Calculated properties

compound  space group  method  result
LiPt  P-6m2  GGA-PBEsol  phonon-limited electrical resistivity at room temperature in the lowest-resistivity direction 3.39 micro-ohm cm; electrical resistivity anisotropy ratio (max/min) 3.40; electrical resistivity of a square nanowire 8 nm wide at room temperature 7.8 micro-ohm cm
SrIr3B2  P6/mmm  GGA-PBEsol  phonon-limited electrical resistivity at room temperature in the lowest-resistivity direction 12.33 micro-ohm cm; electrical resistivity anisotropy ratio (max/min) 1.01; phonon-limited electrical resistivity at 77 K from the Ziman formula 1.76 micro-ohm cm; temperature coefficient of resistivity (TCR) due to electron-phonon scattering at room temperature 0.41 % per K; Drude relaxation time at room temperature 24.9 fs; PBEsol plasma energy 3.98 eV
CaRhIn5  P4/mmm  r²SCAN  phonon-limited electrical resistivity at room temperature in the lowest-resistivity direction 14.85 micro-ohm cm; electrical resistivity anisotropy ratio (max/min) 1.29; Ziman resistivity ρe-ph at T = 77 K (r²SCAN) 3.23 micro-ohm cm; r2SCAN relative temperature coefficient of the electron-phonon resistivity, d(ln ρ)/dT, at room temperature 0.35 % per K; electron transport lifetime τtr at room temperature (Drude model, r2SCAN) 12.0 fs; ħω_p (r²SCAN) 5.03 eV
ZrGe  Cmcm  GGA-PBEsol  phonon-limited electrical resistivity at room temperature in the lowest-resistivity direction 18.68 micro-ohm cm; electrical resistivity anisotropy ratio (max/min) 1.15; phonon-limited electrical resistivity at 77 K from the Ziman formula 2.78 micro-ohm cm; temperature coefficient of resistivity (TCR) due to electron-phonon scattering at room temperature 0.37 % per K; Drude relaxation time at room temperature 21.6 fs; PBEsol plasma energy 3.34 eV
ScPd5H4  C2  GGA-PBEsol  phonon-limited electrical resistivity at room temperature in the lowest-resistivity direction 14.55 micro-ohm cm; electrical resistivity anisotropy ratio (max/min) 2.08; phonon-limited electrical resistivity at 77 K from the Ziman formula 3.62 micro-ohm cm; temperature coefficient of resistivity (TCR) due to electron-phonon scattering at room temperature 0.399 % per K; Drude relaxation time at room temperature 18.1 fs; PBEsol plasma energy 3.68 eV
Mg2Ni3Si  R-3m  GGA-PBEsol  phonon-limited electrical resistivity at room temperature in the lowest-resistivity direction 7.20 micro-ohm cm; electrical resistivity anisotropy ratio (max/min) 3.52; phonon-limited electrical resistivity at 77 K from the Ziman formula 1.47 micro-ohm cm; temperature coefficient of resistivity (TCR) due to electron-phonon scattering at room temperature 0.39 % per K; Drude relaxation time at room temperature 28.3 fs; PBEsol plasma energy 3.54 eV
half-Heusler ZrRuSb  -  GGA-PBEsol  phonon-limited electrical resistivity at room temperature in the lowest-resistivity direction 55.84 micro-ohm cm; electrical resistivity anisotropy ratio (max/min) 1.00; electrical resistivity of a square nanowire 8 nm wide at room temperature 67.1 micro-ohm cm
KBa3Ge4  Pmm2  GGA-PBEsol  phonon-limited electrical resistivity at room temperature in the lowest-resistivity direction 54.17 micro-ohm cm; electrical resistivity anisotropy ratio (max/min) 136.03; phonon-limited electrical resistivity at 77 K from the Ziman formula 22.06 micro-ohm cm; temperature coefficient of resistivity (TCR) due to electron-phonon scattering at room temperature 0.35 % per K; Drude relaxation time at room temperature 10.1 fs; PBEsol plasma energy 2.12 eV
hafnium diantimonide  I4/mcm  GGA-PBEsol  phonon-limited electrical resistivity at room temperature in the lowest-resistivity direction 53.82 micro-ohm cm; electrical resistivity anisotropy ratio (max/min) 1.15; phonon-limited electrical resistivity at 77 K from the Ziman formula 11.23 micro-ohm cm; temperature coefficient of resistivity (TCR) due to electron-phonon scattering at room temperature 0.35 % per K; Drude relaxation time at room temperature 29.8 fs; PBEsol plasma energy 1.67 eV
zirconium silicon telluride  P4/nmm  GGA-PBEsol  phonon-limited electrical resistivity at room temperature in the lowest-resistivity direction 16.42 micro-ohm cm; electrical resistivity anisotropy ratio (max/min) 4.31; phonon-limited electrical resistivity at 77 K from the Ziman formula 2.63 micro-ohm cm; temperature coefficient of resistivity (TCR) due to electron-phonon scattering at room temperature 0.39 % per K; Drude relaxation time at room temperature 49.1 fs; PBEsol plasma energy 2.12 eV
Zr2NH  P3m1  GGA-PBEsol  phonon-limited electrical resistivity at room temperature in the lowest-resistivity direction 15.70 micro-ohm cm; electrical resistivity anisotropy ratio (max/min) 1.28; phonon-limited electrical resistivity at 77 K from the Ziman formula 1.69 micro-ohm cm; temperature coefficient of resistivity (TCR) due to electron-phonon scattering at room temperature 0.429 % per K; Drude relaxation time at room temperature 21.8 fs; PBEsol plasma energy 3.49 eV
BaCoIrGe2  I-4m2  GGA-PBEsol  phonon-limited electrical resistivity at room temperature in the lowest-resistivity direction 14.33 micro-ohm cm; electrical resistivity anisotropy ratio (max/min) 2.53; phonon-limited electrical resistivity at 77 K from the Ziman formula 4.44 micro-ohm cm; temperature coefficient of resistivity (TCR) due to electron-phonon scattering at room temperature 0.35 % per K; Drude relaxation time at room temperature 24.8 fs; PBEsol plasma energy 2.87 eV